Simulation summary

| Formula | Space group | Case | Theory | Remark | Result |
|---|---|---|---|---|---|
| Ba₂PSbO₆ | Fm-3m | - | r²SCAN | - | incompressibility 156 GPa |
| CaCd₅P₄ | P-3m1 | on the lattice of CaMg5P4 | HSE | - | calculated smallest direct gap 1.283 eV |
| Nb₂Co₃Ni₃ | C222 | - | r²SCAN | - | mean separation ⟨d⟩ between nickel and its 12 closest neighbors 2.583 Å |
| Ga₄Ge₄TeS₃ | Pm | - | r2SCAN+rVV10 | - | E_form -0.44 eV atom⁻¹ |
| Ca2Co3Au | R-3m | +2% biaxial strain in the (10-10) plane | HISS | - | volume per atom 20.2 Å³ per atom |
| Ta2Ti2CN | Imm2 | - | PET-OMat-S (machine-learned potential) | - | lowest q = 0 optical phonon frequency ν_opt (minus sign if imaginary) 118.1 cm⁻¹ |
| NaFeS₃ | R-3 | +1% biaxial strain in the (0001) plane | GGA-PBEsol | without LO-TO splitting | highest Γ-point phonon frequency 425 cm⁻¹ |
| MgCdO₂ | R3m | at 8 GPa | SOGGA | without LO-TO splitting | highest Γ-point phonon frequency 621 cm⁻¹ |
| Cs₃RbHFBr₂ | Pm | - | r²SCAN | doubtful | hole effective mass (harmonic mean over directions) 2.478 m₀ |
| MgScGe₂ | P4/mmm | - | HSE | doubtful | ⟨v_F⟩ 7.835 10⁵ m/s |
| V2Ru2Co3Pt | Fmmm | - | GGA-PBEsol | - | calculated E_gap 0.00 eV |
| Nb2V4N3 | C2 | - | HSE | - | incompressibility 294 GPa |
| RbLi₂F₃ | Immm | - | mBEEF | - | E_form -3.07 eV atom⁻¹ |
| LiTlO | R-3m | - | LDA | - | lowest q = 0 optical phonon frequency ν_opt (minus sign if imaginary) 41.32 cm⁻¹ |
| LiTiNO | P-6m2 | - | PET-MAD-S 1.6 (machine-learned potential) | - | incompressibility 169 GPa |
| MgBeHg2S4 | I-42m | - | r²SCAN | - | cell length a 5.597 Å; c-axis length 11.09 Å; theoretical density 5.378 g/cc; nearest-neighbor distance averaged over all atoms 2.281 Å |
| Sr₂N₂F | C2/c | - | PET-MAD-S 1.6 (machine-learned potential) | - | E_form -1.70 eV atom⁻¹ |
| AlB2-type YB₂ | - | - | r2SCAN+SOC | - | ρ × λ parallel to the c axis 14.96 10⁻¹⁶ Ω m² |
| Ag₂CdSiS₄ | Pmn2₁ | +1.6% biaxial strain in the (010) plane | HSE | - | lowest q = 0 optical phonon frequency ν_opt (minus sign if imaginary) 36.72 cm⁻¹ |
| YIrP2 | I-4m2 | - | PET-OMat-S (machine-learned potential) | - | E_form -1.01 eV atom⁻¹ |
| AuSn | Pm-3m | - | AM05 | doubtful: it includes the strain energy of another functional's geometry | E − E(P63/mmc) 141.0 meV atom⁻¹ |
| Mg2Cd2HgTe5 | R3m | -1.2% biaxial strain in the (0001) plane | HSE | - | cell length a 4.564 Å; c-axis length 56.88 Å; theoretical density 5.399 g/cc; nearest-neighbor distance averaged over all atoms 2.804 Å; shortest center-to-vertex distance in the Cd coordination polyhedron 2.818 Å; longest Cd–neighbour distance in the first coordination sphere 2.843 Å |
| Cs₂LiAlCl₆ | Fm-3m | +0.75% biaxial strain in the (111) plane | LDA | - | calculated smallest direct gap 3.674 eV |
| NaGeSb | P6₃mc | - | HSE | - | volume per atom 28.0 Å³ per atom |
| Zr₂AlB₆ | R-3m | - | PET-OMAD-S (machine-learned potential) | - | E_form -0.70 eV atom⁻¹ |
| MgCd₂S₂Te | P3m1 | +4.5% biaxial strain in the (0001) plane, other dimensions held | GGA-PBEsol | without LO-TO splitting | highest Γ-point phonon frequency 277 cm⁻¹ |
| Rh₄As₄SeS₃ | R3 | - | evGW0@PBEsol | - | calculated E_gap 1.79 eV |
| HfPdCuIn | F-43m | +1.5% biaxial strain in the (110) plane | HSE03 | - | lowest q = 0 optical phonon frequency ν_opt (minus sign if imaginary) 98.66 cm⁻¹ |
| HfSn₂GeO₈ | P2/m | - | N12 | - | E_form -2.14 eV atom⁻¹ |
| Mn2CoMoO6 | R3 | - | GGA-PBEsol | - | incompressibility 239 GPa |
| Cu₂CdSiSe₄ | I-42m | - | PET-OMat-S+D3(BJ) (machine-learned potential) | - | incompressibility 68 GPa |
| SnGeIn₂S₅ | R3m | - | vdW-DF3-opt1 | - | volume per atom 22.2 Å³ per atom |